{"compound": "clean m-HfO2(-111)", "system": "N atom (in C4H12HfN2; bonded to 2 C and Hf) of the adsorbed product of the step Hf(NMe2)3* → Hf(NMe2)2* + NMe2* (earlier: Hf(NMe2)4 dissociates at its bond to NMe2), at a coverage of 0.76/nm²", "method": "r2SCAN+rVV10", "remark": "the product may have lower forms", "N-C bond distance [Å]": 1.45, "N-Hf bond distance [Å]": 2.03, "z coordinate relative to the highest non-hydrogen atom of the slab without adsorbate [Å]": 3.2}
{"compound": "bare Si(100), with buckled dimers (p(2×2))", "system": "N atom (in C4H10N; bonded to 2 C, and to Si of the surface) of reacted Ta(NtBu)(NEt2)3 (split into C12H29N3Ta (on Si) and C4H10N (on Si)), coverage 0.42 per nm²", "method": "r2SCAN+rVV10", "remark": "other products may be lower", "N-C bond distance [Å]": 1.45, "bond length between adsorbate N and surface Si [Å]": 1.73, "z coordinate relative to the highest non-hydrogen atom of the slab without adsorbate [Å]": 1.3}